Formula; Space group; System; Functional; Remark; Result
Mo; Im-3m, #229; tensile axis [111], superimposed isotropic tension held at 2 GPa, remaining stresses relaxed, with the hydrostatically expanded crystal as the stress and strain reference; RPBE; "not checked against measurements; in r2SCAN an instability sets in before the peak"; "tensile σ_ideal (first true-stress peak) 27.9 GPa; ε_eng at peak tensile stress 22.5 %"
Si; Fd-3m, #227; ordered alloy with Al substituting for 1 of 16 Si atoms, F-43m Si15Al cell, zero net charge, [111] tensile loading, transverse and shear stresses relaxed; HSE06 on r2SCAN geometries; "not checked against measurements; a rough estimate, from a coarse k-mesh; earlier instabilities weren't tested"; ideal tensile strength estimated at the r2SCAN peak strain 21.0 GPa
AlN; P63mc, #186; ordered alloy with Sn substituting for 1 of 8 Al atoms, B4 parent lattice, cell formula Al7SnN8, cell symmetry P3m1, total charge 0, tensile axis [0001], uniaxial stress conditions; RPBE; "not checked against measurements; earlier instabilities weren't tested"; "tensile σ_ideal (first true-stress peak) 24.5 GPa; ε_eng at peak tensile stress 11.2 %; ideal tensile strength change (σ_alloy − σ_host)/σ_host -31.0 %"
Cu; Fm-3m, #225; [100] tensile deformation with full transverse and shear relaxation; RPBE; "the same calculation in r2SCAN missed its lab check; in r2SCAN an instability sets in before the peak"; tensile σ_ideal (first true-stress peak) 21.6 GPa
GaAs; F-43m, #216; [210] tensile deformation with full transverse and shear relaxation; RPBE; the same calculation in r2SCAN missed its lab check; tensile σ_ideal (first true-stress peak) 11.6 GPa
BaTiO3; P4mm, #99; tetragonal perovskite structure, in tension along [100], other stresses relaxed; PBEsol; "the same calculation in r2SCAN missed its lab check; in r2SCAN the structure is unstable, or nearly so, even before it's strained; earlier instabilities weren't tested"; tensile σ_ideal (first true-stress peak) 21.7 GPa
GaN; P63mc, #186; wurtzite, uniaxial tension along [10-10], all other stress components relaxed; HSE06 on r2SCAN geometries; the same calculation in r2SCAN missed its lab check; ideal tensile strength estimated at the r2SCAN peak strain 40.2 GPa
SiO2; P3121, #152; α-quartz structure, uniaxial tension along [2-1-10], all other stress components relaxed; PBEsol; "the same calculation in r2SCAN missed its lab check; in r2SCAN an instability sets in before the peak; the crystal gives way abruptly"; tensile σ_ideal (first true-stress peak) 45.2 GPa
Al; Fm-3m, #225; [100] tensile deformation with full transverse and shear relaxation; RPBE; "the same calculation in r2SCAN missed its lab check; in r2SCAN an instability sets in before the peak"; tensile σ_ideal (first true-stress peak) 11.9 GPa
Ge; Fd-3m; in tension along [211], other stresses relaxed; r2SCAN; this method missed its lab check; "tensile σ_ideal (first true-stress peak) 14.5 GPa; σ_ideal/E 0.107"
Au; Fm-3m, #225; [100] tensile deformation with full transverse and shear relaxation; PBEsol; "the same calculation in r2SCAN missed its lab check; in r2SCAN an instability sets in before the peak"; tensile σ_ideal (first true-stress peak) 16.7 GPa